At the r2SCAN meta-GGA level, cerium thioborate (CeBS3) (space group #33) shows a magnetisation μ_0M of 0.11 T.